Calculated properties

Formula & Space group & System & Functional & Remark & Result \\
\hline
isolated slab with 4 metal-atom layers built from bulk P21/c HfO$_2$ in the (001) orientation & - & with 2 H2O taken up on each face per 26 Å² cell & LDA on r2SCAN+rVV10 geometries & not checked against measurements; sensitive to the arrangement of H & absolute electrostatic potential energy difference between the vacuum regions on either side of the slab 0.01 eV \\
amorphous InGaZnO$_4$ generated with a cooling rate of 3 K/ps & - & metal with a share of the trapped electrons at an O vacancy holding one H (charge -1; with two electrons trapped on metals) & r2SCAN ΔSCF & not checked against measurements; a learned potential made the glass; without the cell's charged background, about 0.2 eV higher per unit of positive charge; some sites may ionize in a larger cell; some sites include a lasting rearrangement of the glass; most sites are probably less stable than at charge +1 & average In 3d binding energy shift for 16 sites occupied by In, with respect to the In average in the defect-free film -0.34 eV; min. ΔBE(In 3d) (16 In sites, vs. mean In BE of the defect-free film) -0.59 eV; maximum ΔE$_B$(In 3d) over 16 In-occupied sites, referenced to the mean for In in the defect-free film 0.03 eV; In 3d XPS binding-energy shift from the element's average in the defect-free film (mean over the 4 sites 3-fold coordinated by O) -0.24 eV; In 3d XPS binding-energy shift from the element's average in the defect-free film (mean over the 4 sites 4-fold coordinated by O) -0.43 eV; In 3d XPS binding-energy shift from the element's average in the defect-free film (mean over the 4 sites 5-fold coordinated by O) -0.49 eV \\
CuAu-I Ga$_{0.5}$Al$_{0.5}$As & - & gallium-site copper, an ordered alloy & G₀W₀@r2SCAN + r2SCAN relaxation energies & less sure for a partly filled d or f shell; not converged with the cell's size; not checked against measurements & (2−/−) defect level above the top of the valence band 0.93 eV \\
the gas-phase dissociation Bi(vinyl)⁺ → Bi⁺ + C2H3 & - & - & ωB97M-V//ωB97X-D3(BJ) & not checked against measurements; an atom's spin-orbit lowering may be too small & dissociation energy (T = 0 K) 1.97 eV \\
reaction Ru(EtCp)(dmpd)* → Ru(dmpd)* + (EtCp)* on Ru(0001) precovered with 5.0 H per nm² & - & 1.59 nm² cell, dmpd: 2,4-dimethylpentadienyl & RPBE//rev-vdW-DF2 & the search may have missed a lower arrangement of the layer; DFT didn't follow the whole path; the saddle is mainly another motion than the bond's breaking; the clean surface's value is doubtful & ΔE$_{TS}$ relative to the clean surface (gas-phase reference for both) 0.24 eV \\
gas-phase reaction GaCpCl2 → GaCpCl + Cl & - & - & PBE0-D3(BJ) & not checked against measurements & bond-breaking enthalpy at 298 K 401.9 kJ mol⁻¹; entropy change of the reaction at 298 K and 1 bar 146 J/(mol K) \\
cobalt silicide (CoSi$_2$) & Fm$\bar{3}$m, #225 & cobalt-on-silicon antisite defect & r2SCAN + dilute-defect thermodynamics with r2SCAN vibrations & not checked against measurements; the vibrations may not be converged with the k-points & log10 c$_{eq}$ (per lattice site) at 400 °C, stoichiometric composition -17.2; log10 of the equilibrium defect site fraction (per lattice site) at 400 °C, 0.2 at.% Co excess -11.3; log10 of the equilibrium defect site fraction (per lattice site) at 400 °C, 0.2 at.% Si excess -21.3 \\
Pca2₁ ZrO$_2$ with 6.25% Al on cation sites, compensated by vacancies on 1.56% of O sites & - & clamped to the polar phase's (111) plane at +1% biaxial strain, in its own lowest orientation, one quasi-random Zr30Al2O63 cell & r2SCAN+rVV10 & not checked against measurements & smallest of the three pseudocubic lattice parameters 5.057 angstrom; b$_{pc}$ (a$_{pc}$ ≤ b$_{pc}$ ≤ c$_{pc}$) 5.074 angstrom; longest pseudocubic lattice constant 5.287 angstrom \\